[r2SCAN+D3(BJ)] Zr₂MoWSe₈ [Pm], superlattice, 1/1 stacking: energy of formation = -0.9 eV per atom